First-principles data

According to PBEsol, cubic boron arsenide has a calculated smallest direct gap of 3.239 eV. As measured, BAs (F-43m) has a smallest direct gap of 4.12 eV (298 K, ellipsometry).
At the rSCAN level, cubic SrTiO3 in Pm-3m (+2% uniaxial strain along [110], other dimensions held) shows a calculated smallest direct gap of 2.466 eV. When unstrained SrTiO3 (cubic perovskite, Pm-3m) is measured, the smallest direct gap is 3.75 eV.
According to HSE06@PBE, CdInGaSe4 in I-4 (-4.5% biaxial strain in the (110) plane, other dimensions held) has a calculated smallest direct gap of 1.845 eV.
At the r²SCAN level, orthorhombic GeZr2O6 in No. 71 shows a calculated smallest direct gap of 1.511 eV.
According to HSE06@PBE, rhombohedral PbSnP2 in No. 160 (+3% equibiaxial strain in (0001)) (remark: doubtful: the step to a band edge, which was taken from another method's bands, may not hold here) has a calculated smallest direct gap of 0.649 eV.
At the HSE06@PBE level, hexagonal Zr3Ge3N8 in No. 174 shows a calculated smallest direct gap of 2.777 eV.
According to r²SCAN, orthorhombic PbMoO5 in No. 38 has a calculated smallest direct gap of 0.965 eV.
At the PBE level, tetragonal Ba2SrHf3O9 in No. 123 shows a calculated smallest direct gap of 3.977 eV.